DFT-PBEsol gives CuAl2BiSe2 in I-4m2 a lowest optical-branch frequency at the BZ center (negative for an imaginary mode) of 39.75 cm⁻¹, a mean phonon thermal conductivity κ$_{ph}$ at a temperature of 300 K of 6.363 W m⁻¹ K⁻¹, a lattice thermal conductivity perpendicular to the c axis at 300 K of 7.526 W m⁻¹ K⁻¹ and an isotropic average of the lattice thermal conductivity tensor at 300 K in the absence of isotopic disorder of 6.405 W m⁻¹ K⁻¹. DFT-PBEsol gives Hf3ZrN4 in Pmmm a cell volume per atom of 12 Å^3/atom. DFT-PBEsol gives Y2InAlS6 in R3 a hole effective mass (harmonic mean over directions) of 0.497 m₀, a Voigt–Reuss–Hill shear modulus of 21.91 GPa, an E$_{Hill}$ of 59.89 GPa, a C11 of 121.4 GPa and a C12 of 77.32 GPa. AM05 gives tetragonal MoCuNi$_{2}$ in I$\bar{4}$m2, no. 119 a DOS near E$_{F}$ (about ±0.2 eV) of 1.038 states/eV per atom and a Fermi-surface average of v$_{F}$ of 2.178 10⁵ m/s. DFT-PBEsol gives trigonal ordered RbSe$_{0.75}$S$_{0.25}$ in P3m1, no. 156 a B$_{0}$ of 14 GPa. DFT-PBEsol predicts that CsRbHOI in Cm has an effective mass of electrons of 0.36 m₀. MACE-MPA-0 (machine-learned potential) predicts that trigonal KIrSe$_{2}$ in P$\bar{3}$m1, no. 164 has an enthalpy of formation of -0.6 eV/atom. HSE12s gives tetragonal FeCo$_{4}$Ga$_{3}$ in P4/mmm, no. 123 a DOS near E$_{F}$ (about ±0.2 eV) of 0.244 states/eV per atom, a spin polarization near the Fermi level of -23.01 % and a maximum local spin moment of 3.555 μB.